Mg10AlSi8AsP20 (I-4); r2SCAN; net spin moment: 0.0 μB/atom
AlLa2N3 (C2/c, #15); r2SCAN; net spin moment: 0.0 μB/atom
LaInTeO6 (P-31c); r2SCAN; net spin moment: 0.0 μB/atom
hexagonal antiperovskite Ba3NSb (P6_3/mmc, #194); r2SCAN+rVV10; net spin moment: 0.0 μB/atom
Bi8Rh5 (P2/m, #10); r2SCAN+rVV10; net spin moment: 0.0 μB/atom
Al10LiMg4NaTe20 (I-4, #82); r2SCAN+rVV10; net spin moment: 0.0 μB/atom
Ca5ClIIr2 (R3m, #160); r2SCAN; net spin moment: 0.0 μB/atom
Ba4CsLaSi6 (Pmmn, #59); r2SCAN+rVV10; net spin moment: 0.0 μB/atom
CsOs16Si14Sb2 (Pmn21); r2SCAN; net spin moment: 0.0 μB/atom
GdO6Rb3Sc2 (I-42d, #122); HSE06 (remark: the magnetic order is undecided); net spin moment: 0.6 μB/atom
GeMoO6Zn (P-42_1m, #113); HSE06; net spin moment: 0.0 μB/atom
Bi2Ge2S5 (P-3m1); r2SCAN+rVV10; net spin moment: 0.0 μB/atom